First-principles data

Crystal; Space group; Theory; Remark; Formation energy per atom [eV per atom]; experimental value
Nb₄W₂C₃; No. 12; GGA-PBE; -; -0.41; -
InPtZn; Imma; r²SCAN; doubtful: it includes the strain energy of another functional's geometry; -0.39; -
ZrTiSi2; Pmc21; GGA-PBE; doubtful: it includes the strain energy of another functional's geometry; -0.82; -
AuSb4; C2/c; PET-OMAD-S (machine-learned potential); -; 0.06; -
FeNiP; No. 6; PET-OMat-S (machine-learned potential); -; -0.50; -
CsCl-type silver monochloride; -; PET-OMat-S (machine-learned potential); -; -0.43; AgCl (Fm-3m): formation enthalpy = -30.3 kcal/mol, or -0.657 eV/atom (291 K)
B2 nickel beryllide; -; GGA-PBE; -; -0.47; -
VRu₂NiSi₄; No. 6; GGA-PBEsol; -; -0.53; -
TlInAs₂; No. 123; GGA-PBE; -; 0.10; -
PbHgSe₂; No. 160; rev-vdW-DF2; -; -0.26; -
Ga3PAsSb; Cm; PBE+D3(BJ); -; -0.22; -
NbZr₂N₃; No. 164; LAK; doubtful: it includes the strain energy of another functional's geometry; -1.57; -
MgZn₂Se₃; No. 71; PET-OMAD-S (machine-learned potential); -; -0.68; -
GaAlO₃; No. 140; SCAN; -; -2.28; -
KSnAs; No. 186; AM05; -; -0.43; -
Cd2SSe; I212121; r²SCAN; -; -0.77; -